Calculated properties

| crystal | method | result |
|---|---|---|
| P42/mnm SnO2(110) on P63/mmc Sc2O2S(0001) | r2SCAN+rVV10 | ideal work of separation 0.754 J m⁻²; shortest interatomic distance across the interface 2.21 Å; interfacial dipole 0.489 eV |
| tetragonal GeO<sub>2</sub>(100)/cubic BaSnO<sub>3</sub>(100) stack | r2SCAN+rVV10 with HSE06 band edges | valence band offset E<sub>v</sub>(GeO<sub>2</sub>) − E<sub>v</sub>(BaSnO<sub>3</sub>) -0.192 eV; conduction band offset E<sub>c</sub>(GeO<sub>2</sub>) − E<sub>c</sub>(BaSnO<sub>3</sub>) 0.974 eV |